First-principles data

GGA-PBEsol run on PbCdS2 in P4/mmm finished: formation energy from the elements = -0.48 eV per atom
GGA-PBEsol run on Ag2CaSiSe2S2 in C2 finished: formation energy from the elements = -0.75 eV per atom
PET-OMAD-S (machine-learned potential) run on Sr4SeS5 in Cm finished: formation energy from the elements = -1.63 eV per atom
r2SCAN+SOC run on Al2Pd4TiHf in P-6m2 finished: formation energy from the elements = -0.77 eV per atom